Computed values

AsPdRu [F-43m, cubic] by DFT-LDA -> density of states within about 0.4 eV of the Fermi level 0.504 states/eV per atom
beta-bismuth tantalate, germanium substituting for bismuth (site 2 of 2), on 1 of 4 sublattice sites by r2SCAN meta-GGA -> net spin moment of the cell 1 μB, largest spin moment on one atom 0.205 μB
MoCoGa [I4mm] by PBEsol+DMFT -> largest lasting moment of a d shell in the paramagnet 0.306 μB, largest instantaneous moment of a d shell 1.752 μB
CaPPt(110) surface [Pmc2_1, orthorhombic], film thickness 3.8 Å by r²SCAN+D3(BJ) -> electron affinity 2.0 eV
MnBi2S4 [P-1] by DFT-LDA (remark: not the ground state) -> largest spin moment on one atom 4.636 μB
Ir8Mn [I4/mmm, tetragonal], neutral missing iridium atom (next to 11 Ir and 1 Mn), calculated in a cell of 27 atoms by HSE03 (remark: doubtful) -> net spin moment of the cell 2.784 μB
MoSe6VW [Cm, monoclinic] by HSE06+D3(BJ) (remark: doubtful) -> computed band gap 0.5 eV
Mg2Cd3ZnS6 [P3m1], Ag substituting for Cd (site 1 of 3), 1 in 12 by N12 (remark: doubtful: the moment doesn't fit the electron count, so bands are partly filled on this k-mesh) -> net spin moment of the cell 0.539 μB, largest spin moment on one atom 0.104 μB
BiO6Pb2Sc(010) surface [P2_1/c, monoclinic], film thickness 11.7 Å by r²SCAN+rVV10 -> ionization energy 6.0 eV
Se8Sn2TaV [P-1, triclinic] by rVV10 -> formation energy -0.5 eV/atom
CuCdHgAlSe4 [I-4] by TM -> volume 25 Å³/atom
MnS2, neutral Mn vacancy in a sheet, 36-atom cell, Mn-rich by HSE06 hybrid DFT (remark: doubtful: it includes the strain energy of another functional's geometry) -> formation energy 5.9 eV
Nb3MoRu [Cmcm], (110) surface, 8.7 Å film by r2SCAN meta-GGA -> work function 3.9 eV
La2AsTe [R-3m] by r2SCAN meta-GGA -> density of states within about 0.4 eV of the Fermi level 0.426 states/eV per atom
PtSe4Te [P-1, triclinic] by rVV10 -> volume 25 Å³/atom
L12 trinickel aluminide, gold substituting for aluminum, on 1 of 8 sublattice sites by MN15-L -> density of states within about 0.4 eV of the Fermi level 0.794 states/eV per atom, spin polarisation near the Fermi level -63.35 %, largest spin moment on one atom 0.427 μB
Pd6Au5In [Immm], (001) surface, 18.7 Å film by DFT (PBEsol) -> surface energy 1.5 J/m2
As2GaIn4Sb3 [Imm2, orthorhombic] by DFT-LDA -> computed band gap 0.0 eV
IrMgPtSc [P4mm, tetragonal], neutral missing magnesium atom, calculated in a cell of 32 atoms by TM -> density of states within about 0.4 eV of the Fermi level 0.287 states/eV per atom
Ag2AuSr [R3m, rhombohedral], magnesium substituting for silver (10-fold site), on 1 of 16 sublattice sites by r²SCAN-L -> density of states within about 0.4 eV of the Fermi level 0.332 states/eV per atom
Al4As5In3Sb2 [Cm, monoclinic], neutral antimony antisite on the arsenic site (site 4 of 5), calculated in a cell of 42 atoms by r2SCAN meta-GGA -> mean outward shift of the defect site's first shell of neighbours 0.132 Å, largest shift of a host atom 0.146 Å
MnO2Rb [P-1, triclinic], neutral missing oxygen atom (site 6 of 6), calculated in a cell of 24 atoms by r²SCAN+rVV10 (remark: not the ground state; doubtful: a missing or small moment may come from starting with too little spin, or none) -> net spin moment of the cell 24 μB, largest spin moment on one atom 3.544 μB
Au3Ga6Sr2(10-10) surface [P-62m, hexagonal], film thickness 20.3 Å by r²SCAN+rVV10 -> density of states within about 0.2 eV of the Fermi level 0.376 states/eV per atom
Cu4Ge2S3SeTe4Zn2 [Cm, monoclinic] by PET-OMat-S (machine-learned potential) -> shear modulus (Hill average) 24.85 GPa, Young's modulus (Hill average) 64.93 GPa, highest zone-centre vibration of the computed cell 292.5 cm⁻¹, Poisson's ratio (Hill average) 0.306, longitudinal speed of sound in a polycrystal 4.095 km/s, transverse speed of sound in a polycrystal 2.163 km/s